{"formula": "C3CuTi4", "sg": "P63/mmc", "xc": "r²SCAN", "colour CIELAB (L*)": 75, "colour CIELAB (a*)": 2, "colour CIELAB (b*)": 1, "colour CIELAB (C*)": 2}
{"formula": "Ni3Sn4Th3", "sg": "I-43d", "xc": "r²SCAN", "colour CIELAB (L*)": 77, "colour CIELAB (a*)": -5, "colour CIELAB (b*)": 2, "colour CIELAB (C*)": 5}
{"formula": "BiMg3Pt12", "sg": "P4/mmm", "xc": "r²SCAN", "colour CIELAB (L*)": 84, "colour CIELAB (a*)": 0.00, "colour CIELAB (b*)": 3, "colour CIELAB (C*)": 3}
{"formula": "AlCa2Sn2", "sg": "C2/m", "xc": "r²SCAN", "colour CIELAB (L*)": 76, "colour CIELAB (a*)": 1, "colour CIELAB (b*)": -5, "colour CIELAB (C*)": 5}
{"formula": "IrMg4PdSi2", "sg": "P-6m2", "xc": "r²SCAN", "colour CIELAB (L*)": 75, "colour CIELAB (a*)": 1, "colour CIELAB (b*)": 2, "colour CIELAB (C*)": 3}
{"formula": "CaHTl", "sg": "P4/nmm", "xc": "r²SCAN", "colour CIELAB (L*)": 81, "colour CIELAB (a*)": -1, "colour CIELAB (b*)": -2, "colour CIELAB (C*)": 2}
{"formula": "Zr3PdZn2", "sg": "P4mm", "xc": "r²SCAN", "colour CIELAB (L*)": 79, "colour CIELAB (a*)": -2, "colour CIELAB (b*)": 0.00, "colour CIELAB (C*)": 2}
{"formula": "Au3Nb10RhTa2", "sg": "Pmmm", "xc": "r²SCAN", "colour CIELAB (L*)": 84, "colour CIELAB (a*)": 0.00, "colour CIELAB (b*)": -1, "colour CIELAB (C*)": 1}
{"formula": "Ni5Pt4Ru", "sg": "P4/mmm", "xc": "r²SCAN", "colour CIELAB (L*)": 88, "colour CIELAB (a*)": 1, "colour CIELAB (b*)": 3, "colour CIELAB (C*)": 3}
{"formula": "CMnRu2Sc", "sg": "P4/mmm", "xc": "r²SCAN", "colour CIELAB (L*)": 77, "colour CIELAB (a*)": -4, "colour CIELAB (b*)": 2, "colour CIELAB (C*)": 4}
{"formula": "BaCa2RhSr", "sg": "P4/mmm", "xc": "r²SCAN", "colour CIELAB (L*)": 74, "colour CIELAB (a*)": 1, "colour CIELAB (b*)": -5, "colour CIELAB (C*)": 5}
{"formula": "Ga2Mg2Pd3", "sg": "C2/m", "xc": "r²SCAN", "colour CIELAB (L*)": 84, "colour CIELAB (a*)": 3, "colour CIELAB (b*)": 11, "colour CIELAB (C*)": 11}